Within ωB97X-D3(BJ), gaseous CrO2Cl(NH2)⁻ (doublet, anion of: amidochlorodioxochromium) is found to have a Hirshfeld spin population ρ_spin(Cl) of 0.04 and a Hirshfeld spin density on the amido ligand of 0.02.

Within PBEsol on HSE06 geometries, W on Hf's site in monoclinic HfO2 [P21/c] (charge 0, spin 1, about C1 symmetry, nucleus: W with 7 O at 2.02 to 2.19 Å, part of the defect and with the most spin) (remark: transition-metal guests' couplings missed their lab check; much of the isotropic part may be the PAW potential's error; the PAW potential made test molecules' isotropic parts too large; the orbital term is left out, and may be large; the isotropic part lacks core polarization) is found to have an A_iso(¹⁸³W) of -109 MHz.

An O atom (bonded to 1 In and 3 Zn; 3.67 Å from the defect) at an O vacancy (charge +2; the missing O was bonded to 3 In and 2 Zn; nearest metals Zn at 2.2 Å, In at 2.4 Å, In at 2.4 Å, Zn at 2.4 Å and In at 2.6 Å) in amorphous indium-zinc oxide (1:2 In:Zn) was studied in DFT (r2SCAN) (remark: such values missed their lab check; a learned potential made the glass), where its C_Q (e²qQ/h) of ¹⁷O equals 2.18 MHz and its EFG tensor asymmetry equals 0.88.

the reaction HCHO* → HCO* + H* on N/Ti-terminated TiN(100) was studied in harmonic transition-state theory on rev-vdW-DF2 (remark: this method missed its lab check on barriers), where its log10(kf/s⁻¹) at 200 °C equals 0.7, its log10(kf/s⁻¹) at 300 °C equals 2.9, its log10(kf/s⁻¹) at 400 °C equals 4.4, its 300 °C reverse rate constant per site at unit coverages, log10(k/s⁻¹) equals 10.5 and its log10 of the probability of reaction per surface impingement from the gas at 300 °C equals -3.5.

Within r2SCAN+rVV10//rev-vdW-DF2, the ligand detachment step [Al(CH3CH(CH2)CH3)(Me-amd)]_ad → [Al(CH3CH(CH2)CH3)]_ad + [Me-amd]_ad on the Al/Sc-terminated Al3Sc(111) slab (Me-amd: N,N'-dimethylacetamidinate) (remark: the same calculation in rev-vdW-DF2 missed its lab check; DFT didn't follow the whole path) is found to have a transition-state energy relative to the adsorbed reactant of 0.43 eV.

The band of the antisymmetric C-H stretch of CH3 bonded to C (the lower in wavenumber of 2 such; 2 modes per cell) at the reacting site after the step O-H* + Hf(MeCp)2Me(OMe) → O-Hf(MeCp)2(OMe)* + CH4 on (101)-oriented alpha-cristobalite SiO2 with 4.9 Q3 Si-OH surface sites per nm² (1.6 nm² cell) was studied in rev-vdW-DF2 (remark: the product may have lower forms), where its mean bond distance of the stretching bonds equals 1.102 Å.

An O vacancy holding one H (charge 0; as H on metal; the missing O was bonded to 3 In and 1 Zn; nearest metals In at 2.1 Å, Zn at 2.3 Å, In at 2.5 Å, In at 2.8 Å and Ga at 3.0 Å) in am-InGaZnO4 was studied in LAK on r2SCAN geometries (remark: not checked against measurements; a learned potential made the glass; this form is never the stable one in HSE06), where its rms EPR linewidth ΔB_rms (whole pattern, In, Ga and H hyperfine structure) equals 707.3 mT, its root-mean-square width of the entire electron spin resonance spectrum arising from indium, gallium and hydrogen hyperfine interactions (neglecting the nucleus that broadens it most) equals 12.4 mT and its PR_spin (fraction of cell, ≈170 atoms) equals 0.029.

the reaction Mo((CH3)3CN)2(C2H5)Cl* → Mo((CH3)3CN)2Cl* + C2H5* on Mo(110) was studied in RPBE//rev-vdW-DF2 (remark: this method puts whole depositions too far uphill; a bond is so stretched that an adsorbate may be little more than its pieces), where its reaction energy E_rxn, non-interacting separate adsorbates equals -0.30 eV.

Within a collision-limit estimate on ωB97M(2)//PBE0-D3(BJ), the gas-phase reaction Hf(NEt2)(OMe)3 → Hf(OMe)3 + NEt2 (remark: not checked against measurements) is found to have an upper bound on log10(k∞/s⁻¹) at 200 °C of -20.4, an upper bound on log10(k∞/s⁻¹) at 300 °C of -13.1 and an upper bound on log10(k∞/s⁻¹) at 400 °C of -7.9.

the gas-phase reaction Si(OH)2 → Si(OH) + OH was studied in a collision-limit estimate on ωB97M-V//PBE0-D3(BJ) (remark: not checked against measurements), where its upper bound on log10(k∞/s⁻¹) at 200 °C equals -40.5, its upper bound on log10(k∞/s⁻¹) at 300 °C equals -30.3 and its upper bound on log10(k∞/s⁻¹) at 400 °C equals -23.2.

the gas-phase dissociation GeMe2(NH2) → GeMe2 + NH2 was studied in CCSD(T)//ωB97X-D3(BJ) (remark: not checked against measurements; a structure keeps a stray imaginary mode), where its BDE(0 K) equals 2.52 eV.

An O atom (neighbours Zn at 1.96 Å (which has 4 O), In at 2.04 Å (5 O), In at 2.10 Å (6 O); 2.44 Å from the defect) at interstitial H (charge 0; as H on metal; nearest metals Zn at 1.7 Å, In at 2.6 Å, In at 2.7 Å, Zn at 3.0 Å and Ga at 3.0 Å) in amorphous oxide with a metal composition of In:Ga:Zn = 3:1:2 was studied in DFT (r2SCAN) (remark: a learned potential made the glass; the structure isn't a minimum in HSE06; this form is never the stable one in HSE06), where its l = 0 component of the spin population in the atom's PAW augmentation sphere equals 0.007 electrons and its on-site p spin magnetisation within the PAW radius equals 0.080 electrons.

Within rev-vdW-DF2, solid Cu2(iPr-guan)2 (molecular crystal, space group C2221, 2 formula units per primitive cell) is found to have a mean r(Cu–N) of 1.873 Å, a mean bridged Cu-Cu distance of 2.423 Å, a min. intermol. C-H dist. of 2.57 Å, a shortest intermolecular H···H distance of 2.08 Å, a shortest intermolecular C···C distance of 3.50 Å and a min. intermol. Cu-C dist. of 4.03 Å.

wurtzite Al0.75Sc0.25N doped with 16.7% Y on the cation sites ((0001) film at +2% biaxial strain, one quasi-random Al28Sc12Y8N48 cell, single domain) was studied in DFT-PBEsol (remark: not checked against measurements), where its piezoelectric tensor element e33 equals 3.42 C m⁻², its piezoelectric tensor element e31 equals -0.77 C m⁻², its piezoelectric tensor element e15 equals -0.17 C m⁻² and its effective piezoelectric stress coefficient e31,f of a clamped film equals -3.72 C m⁻².

(Ca, H) co-doped anatase TiO2 (1 Ca_Ti + 2 H_i in 8 f.u.) (lowest arrangement found, stress-free, space group P1) was studied in r2SCAN+rVV10 (remark: not checked against measurements), where its calculated electronic band gap equals 2.64 eV.

the aqueous equilibrium [Ni(H2O)6]²⁺ + H2PO2⁻ ⇌ [Ni(H2PO2)(H2O)5]⁺ + H2O (ligand, in any protonation state: hypophosphite) was studied in ωB97M-V/C-PCM//B3LYP-D4 with no outer waters (remark: the same calculation in ωB97M-V/SMD missed its lab check), where its log10 K_assoc at T = 25 °C equals 11.1.

interstitial H in amorphous In-Ga-Zn oxide (In:Ga:Zn = 3:2:1) (mean over O sites bonded to 2 In + 1 Ga) was studied in DFT (r2SCAN) (remark: a learned potential made the glass; not checked against measurements), where its site energy relative to the O-site mean in charge state +1 equals -0.14 eV.

The reaction MoCl5 → MoCl4* + Cl* on bare Rh(111) slab (0.99 nm² cell, gas at 10 Pa) was studied in transition-state theory on r2SCAN+rVV10 (remark: this method missed its lab check on sticking probabilities; r2SCAN+rVV10's magnetism here may be an artefact; the product can fall back, so it assumes a further step that takes 1 s), where its log10 of the net rate per site in s⁻¹ at 150 °C, ignoring competing reactions equals 3.8, its log10 of the net rate per site in s⁻¹ at 250 °C, ignoring competing reactions equals 3.2, its log10 of the net rate per site in s⁻¹ at 350 °C, ignoring competing reactions equals 2.8 and its log10 of the net rate per site in s⁻¹ at 450 °C, ignoring competing reactions equals 2.4.

Within r2SCAN on r2SCAN+rVV10 geometries, a surface Co atom (bonded to 7 Si, and to C of the adsorbate; 0.7 Å below the adsorbate-free surface's top heavy atom) beside intact adsorbed CO2 on (111)-oriented CoSi2 with a bare surface ending in the atomic planes Si, Co, Si (coverage 0.91 per nm²) is found to have a Bader charge on Co in the ground state of -0.97 e and a Bader charge of Co with the core hole (hole charge included) of -0.74 e.

Within r2SCAN+rVV10//rev-vdW-DF2, the reaction 1/2 [Cu(Me-amd)]2(g) + 3 Al(CH3)3(g) → CuAl2(s) + Al(Me-amd)(CH3)2(g) + 7 CH3(g) (Me-amd: N,N'-dimethylacetamidinate) (remark: this method missed its lab check, putting depositions too far uphill) is found to have a reaction energy without zero-point or thermal corrections of 8.64 eV, a Gibbs reaction energy at 200 °C, all gases at 1 bar each of 5.20 eV, a Gibbs reaction energy at 300 °C, all gases at 1 bar each of 4.60 eV and a Gibbs reaction energy at 400 °C, all gases at 1 bar each of 4.00 eV.

Within HSE06-D3(BJ)//r2SCAN+rVV10, the reaction C (second layer) + Si (top layer) → C (top layer) + Si (second layer) (direct exchange between the top two layers; the two bonded atoms swap places directly, with no adatom or vacancy to help) on clean strained Si(001)-(2×1), ε∥ = −3.0% (2.22 nm² cell) (remark: not checked against measurements; a bare dimer is flat rather than buckled in some state) is found to have a reaction energy of -0.09 eV and a reaction energy to the product at the most stable site found of -0.31 eV.

Within rev-vdW-DF2//r2SCAN+rVV10, SiH2Cl2 adsorbed on hydroxylated bixbyite In2O3(111), with 3.4 bridging OH per nm² (coverage 0.56 per nm², intact) (remark: not checked against measurements; a bond of the surface opens) is found to have a binding energy to the surface (negative if bound) of -1.39 eV.

a (111) SrTiO3/CaHfO3 perovskite SL (1 and 1 cation planes in turn, stress-free, space group Pc, pseudocubic axes a ≤ b ≤ c) was studied in DFT-PBEsol (remark: the same calculation in PBEsol on the r2SCAN+rVV10 structure missed its lab check), where its ε∞ along a equals 5.22, its optical dielectric constant along the b axis equals 5.24 and its high-frequency dielectric constant along c equals 5.24.

Within r2SCAN-D4/SMD//B3LYP-D4, Al-O bond breaking by H3PO4(aq) in Al2O3 modeled as an Al(OH)F(H2O)-OAl(OH)2(H2O) cluster (3 further explicit waters, etchant at 1 mol/L, a path on which the metal first binds the new group) (remark: this method missed its lab check; the metal has fewer neighbors than in many solids, so may react far more easily than its film; the metal may hold too few waters; ωB97M-V's barriers on metals are below measured ones; forms with a further bridge, which can be much lower, were left out) is found to have a ΔG‡ at 25 °C (maximum rise in G from the reactants or any prior minimum) of 45.7 kJ mol⁻¹ and a log10 of the per-bond transition state theory rate in s⁻¹ at 25 °C in 1 M etchant of 4.8.

a short-circuited metal-ferroelectric-metal capacitor of P4mm PbTiO3(001) with VO2-terminated SrVO3(001) as the metal (17 cation planes thick, ending in PbO, cubic perovskite SrVO3 strained to fit the film, abrupt single-domain model) was studied in LDA on r2SCAN+rVV10 geometries (remark: the same calculation in HSE06 missed its lab check; carriers spilled into the film in r2SCAN+rVV10, so barriers and fields reflect a pinned band edge, not the interface), where its electron barrier height for polarization directed away from the interface equals 0.53 eV, its electron Schottky barrier height with polarization pointing toward the interface equals -0.40 eV, its p-type Schottky barrier with polarisation pointing away from the interface equals 1.06 eV and its Φp (P pointing toward the interface) equals 1.99 eV.

Within rev-vdW-DF2, HI adspecies on the Si termination of NbSi2(10-12) (remark: this method missed its lab check) is found to have a ΔE_ads (negative for stable adsorption) of -0.38 eV.

A Cd substitutional on Al (Cd(Al)) in corundum (alumina) (net spin 2 μB at charge +1 and 1 μB at charge 0) was studied in r2SCAN + one-dimensional multiphonon theory with HSE06 coupling (remark: the carrier changes its orbital on the way; a real capture probably passes through an excited state; such values missed their lab check badly, and real capture can be far faster), where its hole capture cross section by direct multiphonon emission at 300 K for the defect in charge state 0 equals 1.9e-15 cm².

Within PBE0-D3(BJ)//ωB97X-D3(BJ), the gas-phase ion-pair formation e⁻ + Ir(C5Me5)(CO) → Ir(CO)⁻ + C5Me5⁺ + e⁻ (remark: not checked against measurements; a ground state's spin is unsure) is found to have a thermochemical threshold at 0 K of 8.81 eV.

A surface Ru atom (bonded to 6 Al and 4 Ru, and to 2 C of the adsorbate; 0.2 Å above the adsorbate-free surface's top heavy atom) beside intact adsorbed tricarbonyl(2,3-dimethylbutadiene)ruthenium on clean RuAl(110) (coverage 1.00 per nm²) was studied in RPBE ΔSCF on r2SCAN+rVV10 geometries (remark: its lab check passed, but had no case like this; its calibration, in a metal, may not carry over; at best metastable, as a reacted form is lower), where its EB(Ru 3d5/2) (EF = 0, calibrated to one experimental line) equals 279.26 eV.

Re_Ag at the (111) intrinsic stacking fault in Ag (silver) [Fm-3m, no. 225] was studied in RPBE on r2SCAN geometries (remark: not checked against measurements), where its segregation energy at the site closest to the fault plane (negative = bound) equals 0.052 eV and its segregation energy at the lowest-energy site near the fault (negative = bound) equals 0.003 eV.

Within DFT (LDA), aluminum and tantalum co-doped ZrO2, monoclinic P21/c polymorph, 12.5% and 12.5% of cation sites respectively (stress-free, one quasi-random Zr24Al4Ta4O64 cell) (remark: not checked against measurements) is found to have a total energy relative to the ferroelectric orthorhombic phase (Pca21) of -52.2 meV per formula unit.

The reaction Ru(tmm)(CO)3 → Ru(tmm)(CO)2* + CO (Ru(tmm)(CO)3 = tricarbonyl(trimethylenemethane)ruthenium) at a full inhibitor layer of (dimethylamino)trimethylsilane (bound by SiMe3(NMe2) + H* → SiC3H9* + C2H7N; 2.5 per nm²), less one molecule per cell, on amorphous Si2N2O with 1.7 NH2, 3.4 OH and 3.4 NH per nm² (1.18 nm² cell, gas at 10 Pa) was studied in transition-state theory on HSE06-D3(BJ)//r2SCAN+rVV10 (remark: not checked against measurements; its edge-sharing tetrahedra may be unusually reactive; one patch of a glass that a learned potential made; the slab has a lower form; with estimated vibrations), where its log10 of the net rate per site in s⁻¹ at 150 °C, ignoring competing reactions equals -15.5, its log10 of the net rate per site in s⁻¹ at 250 °C, ignoring competing reactions equals -12.6 and its log10 of the net rate per site in s⁻¹ at 350 °C, ignoring competing reactions equals -10.5.